Computed values

According to PBEsol, TiNbSi2 in Cmmm has a formation energy from the elements of -0.50 eV per atom.
At the TPSS level, NbWS2Se2 in P-6m2 (remark: doubtful: it includes the strain energy of another functional's geometry) shows a formation energy from the elements of -0.77 eV per atom.
At the RPBE level, Al3InN4 in P3m1 (remark: doubtful: it includes the strain energy of another functional's geometry) shows a formation energy from the elements of -0.80 eV per atom.
According to PBE, CoCu2 in I4/mmm has a formation energy from the elements of 0.13 eV per atom.
According to PBEsol, Sr4Au4AsPBi2 in Imm2 has a formation energy from the elements of -0.78 eV per atom.
According to PBEsol, MgCd2Zn2HgO6 in Cm has a formation energy from the elements of -1.28 eV per atom.
According to r2SCAN, Pd2SeO in Fmmm (remark: doubtful: it includes the strain energy of another functional's geometry) has a formation energy from the elements of -0.31 eV per atom.
According to LDA, In2Ga2AlP5 in R3m (remark: doubtful: it includes the strain energy of another functional's geometry) has a formation energy from the elements of -0.33 eV per atom.
At the PBE level, Fe4Mn2CoPt in P4/mmm shows a formation energy from the elements of 0.05 eV per atom.
According to PBE+D2, Li3NbS4 in P-43m has a formation energy from the elements of -1.21 eV per atom.
According to PBEsol, KSnO3 in P4mm has a formation energy from the elements of -1.27 eV per atom.
According to rSCAN, a 2D sheet of boron phosphide in P63/mmc (1 layer thick) (remark: doubtful: it includes the strain energy of another functional's geometry) has a formation energy from the elements of -0.07 eV per atom.
At the MACE-MPA-0 (machine-learned potential) level, Sr2PbHfO6 in Fm-3m shows a formation energy from the elements of -2.65 eV per atom.
At the SevenNet-0 (machine-learned potential) level, HfZrCN in P4/mmm shows a formation energy from the elements of -1.39 eV per atom.
At the PBE level, HgInAlO4 in R3m shows a formation energy from the elements of -1.58 eV per atom.
According to PBEsol, TiNb2MoSi8 in C222 has a formation energy from the elements of -0.61 eV per atom.